When ZrHf₃TaCo in #44 is calculated with SevenNet-0 (machine-learned potential), the G_VRH is 11.02 GPa, the E_VRH is 32.11 GPa, the highest Γ-point phonon frequency of the simulation cell is 128.9 cm-1, the ν (Hill average) is 0.456, the polycrystalline longitudinal sound velocity is 3.348 km s⁻¹ and the transverse wave speed c_T in a polycrystalline solid is 0.950 km s⁻¹.
We ran MACE-MPA-0 (machine-learned potential) on sulfur replacing oxygen in CuAuO₂ in #194 (1 in 16) and found that its substitution energy is 1.37 eV.
We ran r²SCAN on bismuth replacing antimony in HfTiSb in #129 (1 in 8) and found that its substitution energy is 1.20 eV.
When a neutral titanium-site vacancy (site 3 of 3) in NaTi₅Se₈ in #12 (28-atom cell) is calculated with HSE, the D(E) averaged from about 0.4 eV below to about 0.4 eV above E_F is 0.371 states/eV per atom.
We ran SevenNet-l3i5 (machine-learned potential) on Ir₂CoZn in #99 and found that its average volume per atom is 13.5 Å3/atom.
We ran rVV10 on Hf2TeS3 in P-3m1 and found that its average volume per atom is 25.4 Å3/atom.
We ran GGA-PBEsol on a (101) film of BaCaAsF (about 8 Å thick (on the ordered crystal's own axes), with Zn for the outermost Ca) and found that its electron affinity is 3.14 eV.
We ran r²SCAN on LaScO3 in P21/m (remark: doubtful) and found that its hole effective mass m_h* harmonically averaged over directions is 2.122 m_e.